Calculated properties

[HISS] C DB (three Si back bonds) with the DB atom replaced by Al near the interface of SiO2 on the (0001) and (000-1) faces of 4H-SiC, 0.9 Å deep in 4H-SiC, interface 2, C-face (000-1) 4H-SiC/SiO2 (remark: one site in one model; shallow levels aren't counted; includes a wider rearrangement of the stack; its depth differs with its charge): trap charge state in equilibrium with E_F at E_v of 4H-SiC = 4 e, equilibrium charge state at E_F = E_C in 4H-SiC = -1 e
[TASK] interstitial O near the interface of Al2O3 on 4H-SiC(0001), 0.4 Å into the amorphous Al2O3 from interface 2, the C face, (000-1), of 4H-SiC against Al2O3, bonded to 1 C + 2 Si at charge +2, bonded to 1 Al + 1 C at charge -2 (remark: one site in one model; shallow levels aren't counted; includes a wider rearrangement of the stack; involves a charge that breaks a bond of the interface's own): trap charge state in equilibrium with E_F at E_v of 4H-SiC = 0.00 e, equilibrium charge state at E_F = E_C in 4H-SiC = -2 e